DFT-LDA run on ilmenite cadmium metastannate, +2% uniaxial strain along [11-20] finished: cell volume per atom = 12.8 A^3/atom
rVV10 run on Kr (Fm-3m) finished: calculated min. direct gap = 6.766 eV; vs experiment: Kr (solid, Fm-3m): band gap 11.6 eV (single crystal)
DFT (r2SCAN) run on Fe2Ni9As (P4/mmm), at 7.5 GPa finished: DOS within ~0.4 eV of E_F = 0.652 states/eV per atom, spin polarization around the Fermi energy = -51.09 %, largest on-site spin moment = 3.166 μ_B
DFT (r2SCAN) run on CdZn4SeTe4 (Cm, monoclinic) finished: calculated min. direct gap = 0.814 eV